First-principles data

## bare Ru(0001), etch step Cl2(g) → 2 Cl (each on 3 Ru) (Cl2 breaking its Cl-Cl bond), 1.01 nm² cell
r²SCAN+rVV10 results
reaction ZPE change, ΔZPE_rxn (product minus separated reactants): 0.03 eV

## otherwise H-passivated Si(110) surface, reaction Ge2H5* → GeH* + GeH4(g) (elimination from an adsorbed fragment; the group's GeH3 leaves with one of its own H atoms) at two bonded surface atoms (Ge-Ge2H5 and Ge-H), slab model with a 1.25 nm² lateral cell
r²SCAN+rVV10 results
ZPE contribution to the reaction energy, taken to the separated products: -0.07 eV

## Si(001) 2×1 surface without co-adsorbates, reaction SiHCl2* → SiHCl* + Cl* (decomposition of an adsorbed fragment; the group's Cl moves to a surface Si atom that is three or more bonds from its site, and its Si atom bonds to a surface Si atom that is two bonds from its site) at the two atoms of one dimer (Si-SiHCl2 and Si-H), slab model with a 2.36 nm² lateral cell
r²SCAN+rVV10 results
remark: a state with two lone dangling bonds may have a lower, spin-polarized form
ZPE correction to the reaction energy: 0.01 eV